Simulation summary

formula & symmetry & method & magnetization M [μB/atom] & experiment \\
\hline
ZrTi2Ag & P4/mmm & DFT-r2SCAN & 0.00 & - \\
Nb2V3W6 & C2/m & DFT-r2SCAN & 0.00 & - \\
In(O$_2$)F$_4$ & C2/m & r2SCAN+rVV10 & 0.00 & - \\
Rb3CrF6 & Fm-3m & r2SCAN+U & 0.30 & - \\
CsAgNiCl$_6$ & P312 & r2SCAN+U+rVV10 & 0.00 & - \\
Mg$_3$MnPd$_{12}$ & P4/mmm & DFT-r2SCAN & 0.33 & - \\
Li$_2$VBr$_4$ & Cmmm & r2SCAN+U & 0.00 & - \\
VWCoIr & Pmmm & DFT-r2SCAN & 0.00 & - \\
CaPaWO6 & P-31c & DFT-r2SCAN & 0.11 & - \\
ordered Hf$_{0.5}$Ti$_{0.5}$Ga & P4/mmm & DFT-r2SCAN & 0.00 & - \\
Ag$_2$MnSnTe$_4$ & I$\bar{4}$2m & r2SCAN+rVV10 & 0.00 & - \\
ZnRuTaO$_6$ & P4$_2$nm & DFT-r2SCAN & 0.00 & - \\
HfMo$_2$Fe$_9$ & R$\bar{3}$m & DFT-r2SCAN & 1.74 & - \\
vanadium tetrachloride (VCl$_4$) & P$\bar{1}$ & r2SCAN+U+rVV10 & 0.20 & - \\
BiCuF$_6$ & Fm$\bar{3}$m & DFT-r2SCAN & 0.00 & - \\
LaAu$_2$(SO$_4$)$_4$ & C2/m & DFT-r2SCAN & 0.04 & - \\
Ta$_3$W$_2$Cr & Cmmm & DFT-r2SCAN & 0.00 & - \\
Ag$_2$HgTcF$_8$ & P2/m & DFT-r2SCAN & 0.00 & - \\
Rb$_3$Mn$_2$PaO$_8$ & C2 & r2SCAN+U & 0.43 & - \\
CaNiSi$_4$O$_{10}$ & P2 & r2SCAN+U & 0.12 & - \\
Sc$_6$PTe$_5$ & C2/m & DFT-r2SCAN & 0.07 & - \\
VRh$_6$Ga & P4/mmm & DFT-r2SCAN & 0.00 & - \\
UZrS3 & Pnma & DFT-r2SCAN & 0.00 & - \\
barium iridate (BaIrO$_3$) & Cmcm & DFT-r2SCAN & 0.00 & BaIrO3 (9R, C2/m): saturation moment per atom = 0.006 μB (single crystal, weak ferromagnetism, approximate, below Tc) \\